DFT results

[r2SCAN on r2SCAN+rVV10 geometries] bare h-La2O3(0001), surface O atom (bonded to H and 3 La; donating an H bond to O; 0.4 Å above the adsorbate-free surface's top heavy atom) beside reacted MeOH (split into CH3O (on La) and H (on La and O)), surface coverage 0.83 nm⁻² (remark: other products may be lower; a little less sure, as it converged slowly): atoms-in-molecules (AIM) charge on O with the core vacancy present and its charge counted = -0.85 e
[r2SCAN on r2SCAN+rVV10 geometries] amorphous Al2O3 with 7.2 F atoms/nm², surface O atom (bonded to 2 Al, and to O of the adsorbate; 2.0 Å below the adsorbate-free surface's top heavy atom) beside adsorbed atomic O, surface coverage 0.90 nm⁻² (remark: one small patch, and a learned potential made the glass; the surface is metastable, as it has a lower form; a bond of the surface opens): O Bader charge (ground state) = -0.96 e, atoms-in-molecules (AIM) charge on O with the core vacancy present and its charge counted = -0.55 e
[r2SCAN on r2SCAN+rVV10 geometries] non-crystalline InGaZnO4 carrying 6.9 OH per nm² of surface, surface O atom (bonded to Zn, and to Mo of the adsorbate; 0.2 Å below the adsorbate-free surface's top heavy atom) beside intact adsorbed MoF6, surface coverage 0.86 nm⁻² (remark: one small patch, and a learned potential made the glass; the surface is metastable, as it has a lower form; at best metastable, as a reacted form is lower; a bond of the surface opens; less sure, as electrons probably drifted into a level that the hole pulls down): atoms-in-molecules (AIM) charge on O with the core vacancy present and its charge counted = -0.65 e
[r2SCAN] ZrHfO4 in Pc, v(O)-C(O), polar o-phase, Hf/Zr on alternating (001) planes, q = 0, first O site: 2 × Zr at 2.03–2.16 Å, 1 × Hf at 2.13 Å, second O site: 2 × Zr at 2.04–2.16 Å, 1 × Hf at 2.13 Å: QTAIM charge of a single O atom 3.5 Å away from the defect centre = -1.33 e, QTAIM charge of a single O atom 3.7 Å away from the defect centre = -1.35 e, QTAIM charge of a single O atom 3.8 Å away from the defect centre = -1.33 e, QTAIM charge of a single Zr atom 4.6 Å away from the defect centre = 2.67 e, QTAIM charge of a single Hf atom 4.9 Å away from the defect centre = 2.66 e, QTAIM charge of a single O atom 5.2 Å away from the defect centre = -1.32 e